Calculated properties

Calculations on a Si vacancy with added 4 H near the interface of pseudomorphic Si0.5Ge0.5 on Si(001) (3.4 Å into the Si from interface 1) with DFT-r2SCAN (remark: one site in one model; shallow levels aren't counted) yield a stable charge across the gap of Si0.5Ge0.5 of 0.00 e.

With DFT-HSE06, we obtain for a regular Si-Si bond with added 2 H near the interface of SiO2 on Si0.5Ge0.5(001) strained to Si (1.6 angstroms inside the Si0.5Ge0.5 from interface 1) (remark: one site in one model; shallow levels aren't counted; includes a wider rearrangement of the stack; its depth differs with its charge) a stable charge across the gap of Si0.5Ge0.5 of 0.00 e.